Calculated properties

crystal  space group  case  theory  remark  result
palladium telluride (Pd3Te4)  I4_1/amd  Cu incorporated on the Pd sublattice (4-fold site), substitution level 1/12  AM05  doubtful: it includes the strain energy of another functional's geometry  substitution energy E_sub 0.64 eV
intermetallic RhInBi  F-43m  -  DFT-PBEsol  -  electronic DOS in a window of about ±0.2 eV centered on the Fermi energy 0.435 states/eV per atom; ⟨vF⟩ 7.400 10⁵ m/s; polycrystalline shear modulus in the Voigt-Reuss-Hill approximation 27.90 GPa; Young's modulus (Voigt–Reuss–Hill average) 76.64 GPa; C11 146.5 GPa; C12 78.44 GPa
intermetallic VAu3(100) surface  P4/nmm  t_film = 7.8 Å  SevenNet-l3i5 (machine-learned potential)  -  E_surf 1.25 J m⁻²
strontium scandium antimonide (SrScSb)  P4/nmm  neutral interstitial Sr, vs. pure elements, 24 atoms/cell  DFT-HSE06  doubtful: it includes the strain energy of another functional's geometry  defect formation energy 3.51 eV
vanadium manganese bromide (V2MnBr6)  C2/m  neutral Mn-on-vanadium antisite defect, vs. pure elements, 27 atoms/cell  DFT-r2SCAN  not the ground state; doubtful: it includes the strain energy of another functional's geometry  defect formation energy 0.13 eV
intermetallic Mo5Ag  C2/m  neutral Mo vacancy (site 2 of 3), calculated in a cell of 36 atoms  DFT-HSE06  -  electronic DOS in a window of about ±0.4 eV centered on the Fermi energy 0.514 states/eV per atom
intermetallic NbWAl10  P312  Cd incorporated on the Al sublattice (site 2 of 5), substitution level 1/40  PET-OMat-S (machine-learned potential)  -  substitution energy E_sub 1.39 eV
intermetallic Ca8Mg2Rh  C2/m  -  DFT (LDA)  -  electronic DOS in a window of about ±0.4 eV centered on the Fermi energy 0.921 states/eV per atom